Calculated properties

According to HISS + transition-state theory with a kT/h prefactor, a normal Si-O bond close to the Si(001)/SiO2 interface (0.7 Å into the amorphous SiO2 from interface 1, total charge 0, reaction: Si-O + NH3 → Si-NH2 + H-O) (remark: one path at one site in one model; the bonds that change differ from those named; not checked against measurements) has a log10 of the zero-point-corrected forward rate per second (at 125 °C) of -18.5, a log10 of the zero-point-corrected forward rate per second (at 400 °C) of -5.4, a log10 of the zero-point-corrected reverse rate per second (at 125 °C) of 4.6 and a log10 of the zero-point-corrected reverse rate per second (at 400 °C) of 8.2. At the r2SCAN+rVV10 + transition-state theory with a kT/h prefactor level, an O vacancy near the interface of amorphous SiO2 on β-Ga2O3(-201) (0.4 Å into the amorphous SiO2 from interface 1, total charge 0, reaction: the O vacancy + H2 → 2 H on its cations) (remark: one path at one site in one model; not checked against measurements) shows a log10 of the zero-point-corrected forward rate per second (at 125 °C) of 6.9, a log10 of the zero-point-corrected forward rate per second (at 400 °C) of 9.6, a log10 of the zero-point-corrected reverse rate per second (at 125 °C) of -23.7 and a log10 of the zero-point-corrected reverse rate per second (at 400 °C) of -8.5.